Calculated properties

| crystal | symmetry | theory | enthalpy of formation [eV atom⁻¹] |
|---|---|---|---|
| barium silver tin sulfide BaAg2SnS4 | I-42m, No. 121 | DFT-HSE06 | -0.9 |
| bcc Ba | - | DFT-r2SCAN | 0.0 |
| cesium iridium chloride Cs2IrCl6 | I4/mmm, No. 139 | DFT-r2SCAN | -1.5 |
| calcium iron arsenide CaFe4As2 | P4_2/mnm, No. 136 | DFT-r2SCAN | -0.3 |
| cobalt beryllium arsenide Co5Be4As | R-3m, No. 166 | DFT-r2SCAN | -0.2 |
| calcium ruthenium boride CaRu3B2 | P6/mmm, No. 191 | DFT-PBEsol | -0.3 |
| TlSb | P21/c | r2SCAN+rVV10 | 0.0 |
| lithium nickel silicide LiNi2Si | Fm-3m, No. 225 | DFT-r2SCAN | -0.5 |
| niobium tungsten carbide Nb2WC3 | P6_3/mcm, No. 193 | DFT-r2SCAN | -0.1 |
| Li-Ir-Sn compound Li2IrSn | F-43m, No. 216 | DFT-r2SCAN | -0.4 |
| W-Os compound WOs3 | P6_3/mmc, No. 194 | DFT-PBE | -0.1 |
| AgMn2FeSe4 | P-42m | DFT-r2SCAN | -0.6 |